First-principles data

formula  symmetry  method  Fermi-level DOS including spin-orbit effects [per eV per atom]
BaMgAu2Ga  I-4m2  r2SCAN meta-GGA  0.46